r²SCAN run on Zr4TiMg5 (P4/mmm), +2% biaxial strain in the (001) plane, other dimensions held finished: density of states within about 0.2 eV of the Fermi level = 0.644 states/eV per atom, energy relative to the unstrained cell = 7.818 meV/atom, mean in-plane stress, positive in tension = 2.892 GPa
PBEsol run on In4NAs3 (Pmm2), +1.5% biaxial strain in the (001) plane finished: density of states within about 0.2 eV of the Fermi level = 0.043 states/eV per atom, energy relative to the unstrained cell = 2.405 meV/atom, mean in-plane stress, positive in tension = 1.097 GPa
TASK run on rock-salt HgTe, external pressure of 1 GPa finished: density of states within about 0.2 eV of the Fermi level = 0.551 states/eV per atom, mean Fermi velocity = 7.997 10⁵ m/s
vdW-DF-cx run on trigonal Co1 Ni2 Si4 W2 (P3m1) finished: density of states within about 0.2 eV of the Fermi level = 0.331 states/eV per atom
PBEsol run on TiAl2 (Cmcm), on the lattice of TiSi2 finished: density of states within about 0.2 eV of the Fermi level = 0.533 states/eV per atom
BEEF-vdW run on tetragonal Co2 Fe1 In2 Ir2 Mn1 (P-4m2) finished: density of states within about 0.2 eV of the Fermi level = 0.402 states/eV per atom, spin polarisation near the Fermi level = 6.62 %, largest spin moment on one atom = 3.465 μB
OFR2 run on tetragonal Ge1 La1 Pt2 Sb1 (P4/nmm) finished: density of states within about 0.2 eV of the Fermi level = 0.382 states/eV per atom
PBEsol run on tetragonal Al1 Cr2 Mn3 (P4/mmm), (100)-plane biaxial strain: +0.75% finished: density of states within about 0.2 eV of the Fermi level = 0.706 states/eV per atom, energy relative to the unstrained cell = 1.784 meV/atom, mean in-plane stress, positive in tension = 3.577 GPa
v2-sregTM run on TiMoS2Te2 (P3m1) finished: density of states within about 0.2 eV of the Fermi level = 0.324 states/eV per atom
HSE06 run on monoclinic As4 Cr1 Fe2 Mo1 (Pm) finished: density of states within about 0.2 eV of the Fermi level = 0.182 states/eV per atom, spin polarisation near the Fermi level = 55.12 %, largest spin moment on one atom = 3.292 μB
r²SCAN run on trigonal Ag1 In2 Ni2 (P3m1) finished: density of states within about 0.2 eV of the Fermi level = 0.546 states/eV per atom
LDA run on Nb3P2 (P4/mbm), on the lattice of Nb3B2 finished: density of states within about 0.2 eV of the Fermi level = 0.544 states/eV per atom
PBEsol run on tetragonal C1 Ta2 (I4/mcm), cell parameters taken from Ta₂B finished: density of states within about 0.2 eV of the Fermi level = 0.454 states/eV per atom
PBEsol run on Ca2Co3P (R-3m) finished: density of states within about 0.2 eV of the Fermi level = 0.987 states/eV per atom, spin polarisation near the Fermi level = -44.33 %, largest spin moment on one atom = 0.456 μB
r²SCAN run on VRh3 (Pm-3m), -0.8% biaxial strain in the (001) plane (remark: doubtful: the average over energy may be far from the value at the Fermi level itself, and can even change the other way) finished: density of states within about 0.2 eV of the Fermi level = 0.552 states/eV per atom
PBEsol run on hexagonal Hf3 In3 Ir1 Pd1 (P-6) finished: density of states within about 0.2 eV of the Fermi level = 0.403 states/eV per atom
r²SCAN run on LaRu2Ga (Cmcm) finished: density of states within about 0.2 eV of the Fermi level = 0.755 states/eV per atom
LDA run on tetragonal Br4 Fe1 (I-42m) finished: density of states within about 0.2 eV of the Fermi level = 0.751 states/eV per atom, spin polarisation near the Fermi level = 96.73 %, largest spin moment on one atom = 3.012 μB
rVV10 run on orthorhombic Fe1 H1 Zr1 (Pmma) finished: density of states within about 0.2 eV of the Fermi level = 0.412 states/eV per atom, spin polarisation near the Fermi level = 59.48 %, largest spin moment on one atom = 1.135 μB, magnetocrystalline anisotropy (positive for an easy axis) = -0.009 meV/atom, magnetocrystalline anisotropy per volume (positive for an easy axis) = -0.120 MJ/m³, orbital moment of the most magnetic element = 0.031 μB
HISS run on LiCuAg3Zn4 (Imm2) finished: density of states within about 0.2 eV of the Fermi level = 0.217 states/eV per atom
PBEsol run on InGa2BSb4 (R3m), at 2 GPa finished: density of states within about 0.2 eV of the Fermi level = 0.091 states/eV per atom
r²SCAN run on B2 TaRu finished: density of states within about 0.2 eV of the Fermi level = 1.517 states/eV per atom, mean Fermi velocity = 3.352 10⁵ m/s
PBEsol run on orthorhombic Ag2 Bi3 In1 (Amm2), +1.5% biaxial (001) strain at constant perpendicular cell length finished: density of states within about 0.2 eV of the Fermi level = 0.429 states/eV per atom, energy relative to the unstrained cell = 4.433 meV/atom, mean in-plane stress, positive in tension = 1.826 GPa
HSE06 run on orthorhombic Hg1 Pb1 Se2 (Amm2), external pressure of 4 GPa finished: density of states within about 0.2 eV of the Fermi level = 0.156 states/eV per atom, mean Fermi velocity = 6.358 10⁵ m/s